| formula | space group | case | functional | result |
|---|---|---|---|---|
| Ti6Se5O | #189 | - | HSE06 hybrid DFT | DOS near EF (about ±0.4 eV) 0.140 states/eV per atom; Voigt–Reuss–Hill shear modulus 86.80 GPa; Young's modulus E in the Hill approximation 216.1 GPa; maximum zone-centre vibrational frequency of the computational cell 371.6 cm⁻¹; Hill-averaged Poisson ratio 0.245; longitudinal acoustic velocity (polycrystalline average) 6.437 km s⁻¹ |
| Sn3Hg2PbS6 | #162 | - | HSE06 hybrid DFT | DOS near EF (about ±0.4 eV) 0.246 states/eV per atom; maximum zone-centre vibrational frequency of the computational cell 304.1 cm⁻¹ |
| TaCu3 | #123 | using the FeCu3 cell parameters | DFT (PBEsol) | DOS near EF (about ±0.4 eV) 1.293 states/eV per atom; maximum zone-centre vibrational frequency of the computational cell 263.7 cm⁻¹ |
| YSc3C2 | R-3m | - | LDA (VWN) | DOS near EF (about ±0.4 eV) 0.835 states/eV per atom |